Mo2Ru3Ni (P-6m2) by PBEsol+DMFT => calculated band gap 0.0 eV
Hg2Te2Se3S (Cm), -0.75% biaxial strain in the (001) plane by r²SCAN+D3(BJ) => calculated band gap 0.6 eV
indium aluminum antimonide (InAlSb$_2$) (P-4m2) by AM05 => calculated band gap 0.4 eV
scandium indium aluminum nitride (ScInAlN$_3$) (P3m1), under biaxial strain of +1% in the (0001) plane by r²SCAN+rVV10 => energy relative to the unstrained cell 3.305 meV/atom, mean in-plane stress, positive in tension 5.023 GPa